First-principles data

HSE06 on r2SCAN geometries gives an In atom (bonded to 5 O and 1 H; to 6 O without the defect; 1.89 Å from the defect) at interstitial H (charge -1; as H on metal; nearest metals Zn at 1.7 Å, In at 1.9 Å, Zn at 2.9 Å, In at 2.9 Å and In at 3.4 Å) in underdense amorphous InGaZnO$_{4}$ of density 5.53 g/cm³ (remark: such values missed their lab check, which had only other elements; a learned potential made the glass; usually not the lowest form at this charge) a ¹¹⁵In quadrupole coupling C_Q (eQV_zz/h) of -142 MHz.